DFT results

Compound	Space group	lab value	Functional	Formation energy per atom [eV atom⁻¹]
BiPd2ZrS6	Pm	-	r2SCAN+rVV10	-0.8
AlB3C3	R-3c	-	r²SCAN	0.0
Cu₄HfO₄ (copper hafnium oxide)	P2/c	-	r²SCAN	-1.5
BiRu₂O₅ (bismuth ruthenium oxide)	Pnma	-	r2SCAN+rVV10	-1.2
InPaO4	P21212	-	r²SCAN	-3.0
SrCaWO5	P212121	-	r²SCAN	-3.0
Nd₂PdPb intermetallic	I4/mcm	-	r²SCAN	-0.8
BaMoS3	C2/m	-	r²SCAN	-1.5
Ru₂VO₇ (ruthenium vanadium oxide)	P2₁/c	-	r2SCAN+rVV10	-1.6
Zr8CoPd8Pb7Bi	R3m	-	r²SCAN	-0.6
Nb₂Se (niobium selenide)	C2/m	-	r²SCAN	-0.6
Li₇Nb₁₂O₂₄ (lithium niobium oxide)	P1̄	-	r²SCAN	-2.6
Nb₄BeSi (niobium beryllium silicide)	P4/mcc	-	r²SCAN	-0.4
Cu₄Fe₂O₅ (copper iron oxide)	C2	-	r2SCAN+U	-1.0
Ga2TiO5	C2/c	-	r²SCAN	-2.5
indium monoselenide	P4₂/m	InSe (phase not stated): formation enthalpy = -118 kJ/mol, or -0.6115 eV/atom (powder, 298.15 K, uncertainty 13 kJ/mol, auxiliary data not documented, oxygen combustion calorimetry)	r2SCAN+rVV10	-0.6